Computed values

With DD-PBE0 on r²SCAN geometries, we obtain for Rh interstitial in a-La2O3 (Fermi level at mid-gap) (remark: not checked against measurements; a learned potential made the glass) an equilibrium charge state of 1 e.
Calculations on an isolated Co atom dissolved in compacted a-SiO2 (Fermi level at mid-gap) with PBEsol on r²SCAN geometries (remark: not checked against measurements; the glass is a bond-switching model) yield an equilibrium charge state of 1 e.
With DD-PBE0 on r²SCAN geometries, we obtain for Ni interstitial in a-Y2Si2O7 (Fermi level at mid-gap) (remark: not checked against measurements; a learned potential made the glass) an equilibrium charge state of 2 e.
With HSE06 on r²SCAN geometries, we obtain for sodium on the zinc sublattice at a threading mixed dislocation with b = 1/3⟨11-23⟩ in ZnO (P63mc) (Burgers vector 1/3⟨11-23⟩, line along [0001], glide plane (1-100), lowest core structure found, one defect per 10.4 Å of line) (remark: not checked against measurements) a lowest-formation-energy charge state in the dislocation core, EF at midgap of -1 e, a most stable charge state in the bulk with the Fermi level at mid-gap of -1 e and a Fermi level above the bulk VBM at which the defect at the core changes between charge states +1 and -1 of 1.11 eV.
With PBEsol on r²SCAN geometries, we obtain for Co interstitial in a-In2O3 (Fermi level at mid-gap) (remark: not checked against measurements; a learned potential made the glass; an electronic state is unsure) an equilibrium charge state of 3 e.
Calculations on an extra Co atom in amorphous Al3O3N (Fermi level at mid-gap) with r²SCAN (remark: not checked against measurements; a learned potential made the glass) yield an equilibrium charge state of 1 e.
Calculations on an extra Zn atom in amorphous SrTiO3 (Fermi level at mid-gap) with r²SCAN (remark: not checked against measurements; a learned potential made the glass) yield an equilibrium charge state of 2 e.
With HSE06 on r²SCAN geometries, we obtain for the Ga vacancy at the Ga core of the 90° Shockley partial in GaSb (F-43m) (Burgers vector 1/6⟨112⟩, line along ⟨110⟩, glide plane (111), core structure: glide set, with the double-period reconstruction, one defect per 17.3 Å of line) (remark: not checked against measurements; an electronic state is unsure) a lowest-formation-energy charge state in the dislocation core, EF at midgap of 1 e, a most stable charge state in the bulk with the Fermi level at mid-gap of -3 e, a (0/-1) transition level above the bulk valence band maximum for the defect in bulk material of 0.11 eV, a (-1/-2) transition level above the bulk valence band maximum for the defect in bulk material of 0.21 eV and a (-2/-3) transition level above the bulk valence band maximum for the defect in bulk material of 0.38 eV.